First-principles data

Q: What does AM05 give for a neutral Sr vacancy (site 1 of 2) in Sr3GeSe4 (Pmn21) (32-atom cell, from the pure elements) (remark: doubtful: it includes the strain energy of another functional's geometry)?
A: The formation energy is 4.98 eV.

Q: What does r²SCAN give for Fe2Co3Ni2 (R3m)?
A: The density of states within about 0.4 eV of the Fermi level is 0.857 states/eV per atom, the spin polarisation near the Fermi level is -69.05 % and the largest spin moment on one atom is 2.891 μB.

Q: What does HSE give for Re substituting for Mn in Y2MnNi4P3 (P-4m2) (1 in 4)?
A: The substitution energy is 1.67 eV.

Q: What does r²SCAN+D3(BJ)-ATM give for a (110) slab of Rh2ZnGe (P4/mmm) (film thickness 8.5 Å)?
A: The work function is 4.79 eV.

Task: estimate the r²SCAN+SOC result for a substitutional vanadium impurity at the Hf site in Hf6O (R-3) (1 of 24 replaced) (remark: doubtful: it includes the strain energy of another functional's geometry).
Answer: substitution energy 1.17 eV

Task: estimate the r²SCAN result for a (11-20) slab of Co6PdNi (P3m1) (film thickness 3.8 Å).
Answer: density of states within about 0.2 eV of the Fermi level 0.834 states/eV per atom, spin polarisation near the Fermi level -72.22 % and largest spin moment on one atom 2.217 μB

Task: estimate the GGA-PBEsol result for a substitutional Te impurity at the Br site in NaHClBr (Cm) (1 of 9 replaced).
Answer: net spin moment of the cell 1.003 μB and largest spin moment on one atom 0.425 μB

Task: estimate the r²SCAN result for an ultrathin sheet of ordered GaTe0.5S0.5.
Answer: computed widest gap near the Fermi level 1.679 eV and computed gap between filled and empty levels 1.679 eV

Task: estimate the HSE result for a substitutional Sb impurity at the Ti site in D019 trititanium aluminide (1 of 18 replaced).
Answer: computed gap between filled and empty levels 0.000 eV

Q: What does r²SCAN+rVV10 give for Mo substituting for Ru in Ba3ZrRu2O9 (P63/mmc) (1 in 4) (remark: doubtful: the cells may be in different spin or electronic states, so their differences needn't come from the stated change)?
A: The density of states within about 0.4 eV of the Fermi level is 0.281 states/eV per atom.

Q: What does MACE-MPA-0 (machine-learned potential) give for a neutral Si vacancy (next to 4 Nb, 5 Si and 1 W) in Nb2WMoSi8 (Cmm2) (36-atom cell, from the pure elements)?
A: The formation energy is 2.19 eV.

Q: What does r²SCAN+SOC give for a (110) slab of Ru3RhAl4 (P4/mmm) (film thickness 10.5 Å)?
A: The density of states within about 0.2 eV of the Fermi level is 0.725 states/eV per atom.